| crystal | system | theory | remark | shear domain-wall width w from the Frenkel-Kontorova (FK) model [nm] |
|---|---|---|---|---|
| an antiparallel bilayer of CdI2-type PbCl2 sliding from AbC AcB to AbC BaC stacking | sites lettered from the bottom, anions in capitals | r²SCAN+rVV10 | this method missed its lab check | 1.87 |
| In₂Te₃ bilayer (α-In₂Se₃ type) with the upper layer fourfold side down on the lower layer fourfold side up, sliding from AcBbA BcCaB to AcBbA CaAbC | stacking notation starts at the bottom, capitals mark anions | rev-vdW-DF2 | the same calculation in r2SCAN+rVV10 missed its lab check; a layer's own planes slip at some shifts, so it may keep its form only by symmetry; sensitive to the choice of valence shells | 3.10 |